Simulation summary

formula	symmetry	case	lab value	functional	remark	result
WCo3Al2	P4/mmm	-	-	PBEsol	-	spectral reflectance at 589 nm 56.34 %; RI at 589 nm 3.294; RI at 193 nm 1.673; extinction coefficient at 193 nm 2.424
Co1 O6 Ru1 Sr2	C2/m	-	-	PBEsol	doubtful	spectral reflectance at 589 nm 37.70 %; extinction coefficient at 589 nm 1.862
C1 In1 Yb3	Pm-3m	-	-	PBEsol	-	spectral reflectance at 589 nm 52.50 %; RI at 589 nm 1.447; extinction coefficient at 589 nm 2.489; RI at 193 nm 0.879; extinction coefficient at 193 nm 1.489
Ce1 F1 S1	P4/nmm	-	refractive index = 2.03 (at 589 nm, middle principal value)	PBEsol	-	spectral reflectance at 589 nm 22.50 %; RI at 589 nm 2.776; extinction coefficient at 589 nm 0.265; RI at 193 nm 2.909; extinction coefficient at 193 nm 1.646
Fe1 Si2 Ti2	C2/m	-	-	r²SCAN+rVV10	-	spectral reflectance at 589 nm 53.12 %; RI at 589 nm 3.266; extinction coefficient at 589 nm 3.110; RI at 193 nm 2.031; extinction coefficient at 193 nm 2.034
Ag1 Cu1 Se1	P6<sub>3</sub>/mmc	-	-	r²SCAN	-	spectral reflectance at 589 nm 39.58 %; RI at 589 nm 3.960; extinction coefficient at 589 nm 1.270; RI at 193 nm 1.820; extinction coefficient at 193 nm 2.128
Al5 Ni4 Ti1	P4/mmm	biaxially strained by +2% in the (001) plane, cell otherwise fixed	-	r²SCAN	-	spectral reflectance at 589 nm 49.20 %; RI at 589 nm 2.425; extinction coefficient at 589 nm 2.714; RI at 193 nm 1.673; extinction coefficient at 193 nm 2.372
Al1 Cu1 Se2	R3m	-	Al1 Cu1 Se2 (chalcopyrite, I-42d): refractive index = 2.6	r²SCAN	-	spectral reflectance at 589 nm 25.45 %; RI at 589 nm 2.958; extinction coefficient at 589 nm 0.453; RI at 193 nm 2.337; extinction coefficient at 193 nm 2.018
Co5 Cu1 Mo2	Amm2	-	-	PBEsol	-	spectral reflectance at 589 nm 67.13 %; RI at 589 nm 4.205; extinction coefficient at 589 nm 4.906; RI at 193 nm 1.061; extinction coefficient at 193 nm 1.995
Cu2 Sn1 Zr1	P6<sub>3</sub>/mmc	-	-	r²SCAN	-	spectral reflectance at 589 nm 52.78 %; RI at 589 nm 4.617; extinction coefficient at 589 nm 2.749; RI at 193 nm 1.429; extinction coefficient at 193 nm 2.371
MnB4	Pnnm	+2.25% uniaxial strain along [100], other dimensions held	-	PBEsol	-	spectral reflectance at 589 nm 42.27 %; RI at 589 nm 4.351; extinction coefficient at 589 nm 1.232; RI at 193 nm 2.208; extinction coefficient at 193 nm 1.814
Sb2 U1	P4/nmm	+1.5% strain along [100], no Poisson relaxation	-	PBEsol	-	spectral reflectance at 589 nm 54.76 %; RI at 589 nm 3.479; extinction coefficient at 589 nm 3.271; RI at 193 nm 1.274; extinction coefficient at 193 nm 2.725